Computed values

monoclinic GeSiTe3 (space group C2/c) | r2SCAN+rVV10 | heat of formation: -0.03 eV/atom
orthorhombic BiInO2 (space group Pnma) | r2SCAN+rVV10 | heat of formation: -1.41 eV/atom
Ca2CuO2Cl2 (space group I4/mmm) | r2SCAN | heat of formation: -2.34 eV/atom
triclinic Li24CoNb7O28 (space group P1) | r2SCAN | heat of formation: -2.40 eV/atom
Ba2Au3Zn (space group Pmm2) | r2SCAN | heat of formation: -0.72 eV/atom
trigonal Bi2InO6 (space group P321) | r2SCAN | heat of formation: -1.18 eV/atom
orthorhombic La9Ni5O19 (space group Imma) | r2SCAN | heat of formation: -2.90 eV/atom
orthorhombic ordered TiGe0.5Si1.5 (space group Pmmn) | r2SCAN | heat of formation: -0.50 eV/atom
cubic YMgHg2 (space group Fm-3m) | r2SCAN | heat of formation: -0.53 eV/atom
hexagonal HfCuGa (space group P63/mmc) | r2SCAN | heat of formation: -0.43 eV/atom
layered perovskite Ca3Ti2O7 | HSE06 | heat of formation: -3.23 eV/atom [expt.: formation enthalpy = -3950.5 kJ/mol (298 K)]
trigonal silicon monotelluride (SiTe) (space group P-3m1) | r2SCAN+rVV10 | heat of formation: 0.05 eV/atom
monoclinic GdCu2O4 (space group C2/c) | r2SCAN | heat of formation: -1.86 eV/atom
Sn15GeH64 (space group P1) | rev-vdW-DF2 | heat of formation: 0.26 eV/atom
rhombohedral CaHfN2 (space group R-3m) | r2SCAN | heat of formation: -1.84 eV/atom
AgCdInS3 (space group Cc) | r2SCAN | heat of formation: -0.65 eV/atom